[LAK on r2SCAN geometries] amorphous-phase InGaZnO4, Zn atom (bonded to 4 O; 3.55 Å from the defect) at an O vacancy (charge 0; the missing O was bonded to 3 In and 1 Zn; nearest metals Zn at 1.6 Å, In at 2.0 Å, In at 2.3 Å, In at 2.5 Å and Zn at 3.0 Å) (remark: such values missed their lab check; a learned potential made the glass): quadrupole coupling C_Q of ⁶⁷Zn = -13.3 MHz